At the r2SCAN meta-GGA level, a Ni interstitial (Ni_i) in gallium mononitride shows a net atomic charge of Ni from Bader analysis, defect charge state +2 of 0.87 e, a net atomic charge of Ni from Bader analysis, defect charge state +1 of 0.43 e and a net atomic charge of Ni from Bader analysis, defect charge state 0 of 0.08 e.

At the r²SCAN+rVV10 level, a top Ni atom (originally bonded to 5 F) carrying 1 CH3 (the surface has 1 F fewer) on NiF2 (110) (1.20 nm² surface cell) shows a Bader partial charge on the nickel atom of 1.33 e, a net Bader charge of all ligands of -0.38 e, a Δz of the Ni atom (positive outward) of 0.03 Å, a shortest Ni-surface bond distance, d_min of 1.96 Å and a remaining surface coordination of the Ni atom, ligands excluded of 4.